First-principles data

We ran r2SCAN on the (100) face of PdSc₃O in #140 (film thickness 12.1 Å) and found that its surface formation energy is 1.5 J m⁻². We ran SG4 on the (110) face of ZnLaCa in #107 (film thickness 10.2 Å) (remark: doubtful: it includes the strain energy of another functional's geometry) and found that its surface formation energy is 0.8 J m⁻². When the (100) face of Au₃Pd₈ in #12 (film thickness 8.5 Å) is calculated with HSE06 (remark: doubtful: it includes the strain energy of another functional's geometry), the surface formation energy is 1.5 J m⁻². When the (010) face of ZnBa₂AsSb in #11 (film thickness 11.5 Å) is calculated with PBEsol, the surface formation energy is 0.7 J m⁻². When the (010) face of Cu₄Ca₃Si₂ in #12 (film thickness 6.0 Å) is calculated with PBEsol, the surface formation energy is 1.2 J m⁻². We ran MACE-MPA-0 (machine-learned potential) on the (11-20) face of CuPtNb in #187 (film thickness 6.5 Å) and found that its surface formation energy is 1.9 J m⁻². When the (0001) face of Zr₃Y in #194 (film thickness 5.2 Å) is calculated with r2SCAN, the surface formation energy is 1.3 J m⁻². When the (001) face of PaCs₂F₇ in #15 (film thickness 3.5 Å) is calculated with r²SCAN+SOC (remark: doubtful: it includes the strain energy of another functional's geometry), the surface formation energy is 0.2 J m⁻². When the (11-20) face of cadmium metastannate in #161 (film thickness 5.5 Å) is calculated with GAM (remark: doubtful: it includes the strain energy of another functional's geometry), the surface formation energy is 0.7 J m⁻². We ran HSE06 on the (110) face of IrNb₈ in #139 (film thickness 6.8 Å) (remark: doubtful: it includes the strain energy of another functional's geometry) and found that its surface formation energy is 2.7 J m⁻². We ran PBEsol on the (001) face of Ni₅Co in #10 (film thickness 6.0 Å) and found that its surface formation energy is 2.2 J m⁻². When the (001) surface of AmI2 in P21/c (15.2 Å film) is calculated with HISS (remark: doubtful: it includes the strain energy of another functional's geometry), the surface formation energy is 0.3 J m⁻².